First-principles data

Sc₂OSe₂ (space group C2/m) / r²SCAN / volume per atom 20.3 Å³ per atom
Ca₃SbN (space group Pm3̄m) / r²SCAN / density ρ 3.73 g/cc / decomposition energy ΔEd (compound minus competing phases) -130 meV atom⁻¹ / cohesive energy Ec 4.02 eV/atom
CsSrDySe3 (space group P21/c) / r²SCAN / density ρ 5.30 g/cc / decomposition energy ΔEd (compound minus competing phases) 38 meV atom⁻¹
Sr3InN3 (space group P63/m) / r²SCAN / volume per atom 20.4 Å³ per atom